First-principles data

r²SCAN predicts that Sc$_4$SiCBi [Cmcm, #63] has a shortest Sc–C distance of 2.21 Å, a shortest Sc–Si distance of 2.92 Å and a shortest Sc–Bi distance of 2.93 Å.
r²SCAN gives the rubidium copper zinc sulfide RbCuZnS$_2$ [Cmme, #67] a shortest Cu–S distance of 2.15 Å, a shortest Zn–S distance of 2.38 Å and a shortest Rb–S distance of 3.41 Å.
r²SCAN predicts that Zr6IrZn3 [P21/m] has a shortest Zr–Ir distance of 2.72 Å, a shortest Zr–Zn distance of 2.79 Å and a nearest-neighbour spacing d(Zr–Zr) of 2.94 Å.
r²SCAN predicts that the scandium nickel boride Sc$_3$Ni$_{20}$B$_6$ [Fm$\bar{3}$m, #225] has a shortest Ni–B distance of 2.07 Å and a shortest Sc–Ni distance of 2.48 Å.
r²SCAN predicts that Zr2VPd9 [P4/mmm] has a nearest-neighbour spacing d(Pd–Pd) of 2.77 Å, a shortest V–Pd distance of 2.77 Å and a shortest Zr–Pd distance of 2.80 Å.
r²SCAN+rVV10 gives Ca$_6$P$_3$N [R$\bar{3}$, #148] a shortest Ca–N distance of 2.44 Å and a shortest Ca–P distance of 2.82 Å.
r²SCAN gives tetragonal DyFe4Ge2 [P42/mnm] a shortest Fe–Ge distance of 2.43 Å and a shortest Dy–Ge distance of 2.96 Å.
r²SCAN gives intermetallic TaRh$_2$Pd [P4/mmm, #123] a shortest Rh–Pd distance of 2.73 Å and a shortest Ta–Rh distance of 2.73 Å.
r²SCAN predicts that the scandium niobium boride ScNbB$_4$ [P6/mmm, #191] has a nearest-neighbour spacing d(B–B) of 1.78 Å, a shortest Nb–B distance of 2.46 Å and a shortest Sc–B distance of 2.51 Å.
r²SCAN gives the chromium telluride Cr$_5$Te$_6$ [P$\bar{3}$1c, #163] a shortest Cr–Te distance of 2.79 Å.
r²SCAN predicts that intermetallic CrPt$_9$In$_2$ [P4/mmm, #123] has a shortest Cr–Pt distance of 2.74 Å, a nearest-neighbour spacing d(Pt–Pt) of 2.74 Å and a shortest Pt–In distance of 2.81 Å.
r²SCAN predicts that Ca3Zn4Ga2 [C2/m] has a shortest Zn–Ga distance of 2.56 Å and a shortest Ca–Zn distance of 3.12 Å.
r²SCAN gives intermetallic Hf$_6$CoZn$_2$ [P$\bar{6}$2m, #189] a shortest Hf–Co distance of 2.53 Å and a shortest Hf–Zn distance of 2.88 Å.
r²SCAN predicts that the rubidium gold iodide Rb$_5$Au$_2$I [I4/mcm, #140] has a nearest-neighbour spacing d(Au–Au) of 2.88 Å, a shortest Rb–Au distance of 3.54 Å and a shortest Rb–I distance of 3.94 Å.
r²SCAN+U+rVV10 predicts that the potassium lithium iron chloride KLiFeCl$_5$ [C2/c, #15] has a shortest Fe–Cl distance of 2.21 Å, a shortest Li–Cl distance of 2.28 Å and a shortest K–Cl distance of 3.02 Å.
r²SCAN+U gives the copper indium gallium oxide CuInGaO$_4$ [R3m, #160] a shortest Ga–O distance of 1.90 Å, a shortest Cu–O distance of 1.93 Å and a shortest In–O distance of 2.18 Å.
r²SCAN predicts that LaCu4Ga8 [I4/mmm] has a shortest Cu–Ga distance of 2.58 Å, a nearest-neighbour spacing d(Ga–Ga) of 2.67 Å and a shortest La–Ga distance of 3.09 Å.
r²SCAN+rVV10 predicts that the cesium beryllium hafnium telluride Cs$_2$BeHfTe$_4$ [Fddd, #70] has a shortest Be–Te distance of 2.52 Å, a shortest Hf–Te distance of 2.69 Å and a shortest Cs–Te distance of 3.81 Å.
r²SCAN+rVV10 predicts that TlIBr [I4/mmm, #139] has a nearest-neighbour spacing d(I–I) of 2.78 Å, a shortest I–Br distance of 3.15 Å and a shortest Tl–Br distance of 3.24 Å.
r²SCAN predicts that Mg3Rh3CuZn2 [P-62m] has a shortest Mg–Cu distance of 2.51 Å, a shortest Mg–Zn distance of 2.56 Å and a shortest Rh–Cu distance of 2.66 Å.
r²SCAN gives the magnesium nitride Mg$_3$N$_2$ [P6$_3$/mmc, #194] a shortest Mg–N distance of 2.00 Å.
r²SCAN+rVV10 predicts that Ba$_4$Sb$_2$O [I4mm, #107] has a shortest Ba–O distance of 2.63 Å and a shortest Ba–Sb distance of 3.41 Å.
r²SCAN gives the calcium titanium oxide CaTi$_2$O$_5$ [Cmcm, #63] a shortest Ti–O distance of 1.80 Å and a shortest Ca–O distance of 2.22 Å.
r²SCAN predicts that Ba6RhIn2 [P21/c] has a shortest Ba–Rh distance of 2.99 Å and a shortest Ba–In distance of 3.59 Å.
r²SCAN gives intermetallic VFe$_2$Pd$_6$ [C2/m, #12] a shortest V–Pd distance of 2.61 Å and a shortest Fe–Pd distance of 2.66 Å.
r²SCAN predicts that Y(CO3)F [P-62m] has a shortest C–O distance of 1.27 Å and a shortest Y–F distance of 2.22 Å.
r²SCAN gives intermetallic HfNiCuAl [P$\bar{6}$m2, #187] a shortest Ni–Al distance of 2.45 Å, a shortest Cu–Al distance of 2.49 Å, a shortest Hf–Ni distance of 2.63 Å and a shortest Hf–Cu distance of 2.68 Å.
r²SCAN predicts that the strontium plutonium hafnium nitride Sr$_2$PuHfN$_4$ [P2/m, #10] has a shortest Hf–N distance of 2.25 Å, a shortest Pu–N distance of 2.36 Å and a shortest Sr–N distance of 2.63 Å.
r²SCAN gives BaCaBiSbO6 [P222] a shortest Sb–O distance of 1.98 Å, a shortest Bi–O distance of 2.20 Å, a shortest Ca–O distance of 2.33 Å and a shortest Ba–O distance of 2.67 Å.
r²SCAN gives Y3Pd4Zn4 [Immm] a shortest Pd–Zn distance of 2.55 Å and a shortest Y–Pd distance of 2.97 Å.
r²SCAN gives intermetallic Ti$_4$NbCo [C2/m, #12] a shortest Ti–Co distance of 2.52 Å and a shortest Ti–Nb distance of 2.76 Å.
r²SCAN predicts that intermetallic EuCuSn$_2$ [Cmcm, #63] has a shortest Cu–Sn distance of 2.53 Å and a shortest Eu–Sn distance of 3.42 Å.